Computed values

With RPBE on rescaled rev-vdW-DF2 geometries, we obtain for subsurface O interstitial at the Si-terminated NbSi$_2$(10-12) surface (weakest-bound O at 4.9 atoms/nm² (5/cell), most stable site at 2.15–4.3 Å depth, others still adsorbed) (remark: the same calculation in rev-vdW-DF2 missed its lab check on pure metals) an energy difference ΔE with respect to O at the surface adsorption site of 3.27 eV. Calculations on an interstitial O atom in the subsurface layers of the Al/Sc-terminated Al$_3$Sc(111) slab (O adlayer at 10.3 at./nm² (9 at./cell), most weakly held atom buried at its energetically preferred site no more than 2.15 Å down, rest of the layer still on the surface) with RPBE on rescaled rev-vdW-DF2 geometries (remark: the same calculation in rev-vdW-DF2 missed its lab check on pure metals; the layer reconstructs the surface, and other reconstructions may be lower) yield an energy difference ΔE with respect to O at the surface adsorption site of -0.31 eV. With r2SCAN+rVV10 on rescaled rev-vdW-DF2 geometries, we obtain for subsurface interstitial O under the Al/Ni-terminated NiAl(110) surface (the most weakly bound atom of an adsorbed layer of 5.7 O atoms/nm² (4 per cell), with the others left on the surface, most stable site 2.15 to 4.3 Å deep) (remark: the same calculation in rev-vdW-DF2 missed its lab check on pure metals; reference state: metastable, as a structure with another adatom moved lies lower) an energy difference ΔE with respect to O at the surface adsorption site of 2.45 eV. Calculations on an interstitial oxygen impurity just beneath the (111) face of rhodium (O adlayer at 5.3 at./nm² (3 at./cell), most weakly held atom buried at its energetically preferred site no more than 2.15 Å down, rest of the layer still on the surface) with RPBE on rescaled rev-vdW-DF2 geometries (remark: the same calculation in rev-vdW-DF2 missed its lab check on pure metals) yield an energy difference ΔE with respect to O at the surface adsorption site of 2.17 eV.